Simulation summary

crystal, case, functional, remark, min. Rh-Rh bond distance [Å], maximum bond distance r_max(Rh–Rh) [Å], d(Rh–Ti_ads) [Å]
bare Rh(111), "surface Rh atom (bonded to 9 Rh, and to Ti of the adsorbate; 0.1 Å above the adsorbate-free surface's top heavy atom) beside the adsorbed product of the step TiCl4 → TiCl3* + Cl*, coverage 1.01 per nm²", r2SCAN+rVV10, the product may have lower forms, 2.65, 2.77, 2.27